Computed values

CdZn3S4 (space group P3m1), +1.6% uniaxial strain along [0001]; MACE-MPA-0 (machine-learned potential); strain energy per atom: 1.784 meV per atom; uniaxial tensile stress (negative in compression): 1.661 GPa
NiMn2Se4 (space group Fd-3m), +1.5% uniaxial strain along [001]; SevenNet-0 (machine-learned potential); strain energy per atom: 0.843 meV per atom; uniaxial tensile stress (negative in compression): 1.002 GPa